Calculated properties

Formula & Symmetry & Functional & Width of hyperbolic range [eV] & Mean interband ε2 from 800 to 2500 nm \\
\hline
hexagonal InSnSb & P6$_{3}$mc & r2SCAN+rVV10 & 0.00 & 53 \\